{"formula": "Hf4CN3", "sg": "Cmmm, No. 65", "case": "+3% biaxial strain in the (100) plane", "xc": "r2SCAN", "mean density of states in a window of roughly ±0.2 eV centred on E_F [states/eV per atom]": 0.261, "average in-plane stress (tensile positive) [GPa]": 15.60}
{"formula": "HfTiSi4", "sg": "F222, No. 22", "xc": "PBEsol", "mean density of states in a window of roughly ±0.2 eV centred on E_F [states/eV per atom]": 0.354}
{"formula": "TiWCN", "sg": "R3m, No. 160", "xc": "MS2", "mean density of states in a window of roughly ±0.2 eV centred on E_F [states/eV per atom]": 0.321, "avg. Fermi velocity v_F [10⁵ m/s]": 6.536}
{"formula": "Pt2Ni2SiGe3", "sg": "Pm, No. 6", "case": "+1.2% uniaxial strain along [010]", "xc": "PBE", "mean density of states in a window of roughly ±0.2 eV centred on E_F [states/eV per atom]": 0.331, "strain energy E_s [meV/atom]": 0.734, "axial stress under uniaxial loading (tensile positive) [GPa]": 1.240}
{"formula": "PdHg2Zn", "sg": "Pmm2", "case": "+3% biaxial strain in the (001) plane", "xc": "optB88-vdW", "mean density of states in a window of roughly ±0.2 eV centred on E_F [states/eV per atom]": 0.340, "average in-plane stress (tensile positive) [GPa]": 1.048}
{"formula": "chromium nitride", "sg": "P63/mmc, No. 194", "case": "on the lattice of MoN", "xc": "PBEsol", "remark": "doubtful", "mean density of states in a window of roughly ±0.2 eV centred on E_F [states/eV per atom]": 0.920}
{"formula": "Ni6Si2Ge", "sg": "P-6, No. 174", "case": "at 15 GPa", "xc": "PBE", "mean density of states in a window of roughly ±0.2 eV centred on E_F [states/eV per atom]": 0.353}
{"formula": "Co2Ni2GeSi3", "sg": "Pm, No. 6", "xc": "PBE", "mean density of states in a window of roughly ±0.2 eV centred on E_F [states/eV per atom]": 0.371}